First-principles data

one Cs atom on free-standing graphene with a single C vacancy whose 3 rim atoms are replaced by N, where it lands by r²SCAN+rVV10 -> atoms-in-molecules (AIM) charge on Cs 0.88 e, atomic moment of cesium by Hirshfeld analysis 0.00 Bohr magnetons, total magnetic moment 0 Bohr magnetons, minimum Cs–N separation 2.86 angstrom
one Cs atom on unsupported monolayer h-BN with one missing N atom, adatom binding site reached from the lower side by r²SCAN+rVV10 -> atoms-in-molecules (AIM) charge on Cs 0.84 e, atomic moment of cesium by Hirshfeld analysis 0.00 Bohr magnetons, total magnetic moment 0 Bohr magnetons, minimum Cs–N separation 3.11 angstrom, minimum Cs–B separation 3.12 angstrom